| compound | space group | theory | result |
|---|---|---|---|
| Mn$_6$CoIr | Amm2 | r2SCAN meta-GGA | resistivity–mean free path product along the worst axis 38.6 ×10⁻¹⁶ Ω m²; spin polarization P of the electric current 33 % |
| Tm$_3$Ir$_3$Ga$_8$ | Immm | r2SCAN meta-GGA | resistivity–mean free path product along the worst axis 35.1 ×10⁻¹⁶ Ω m² |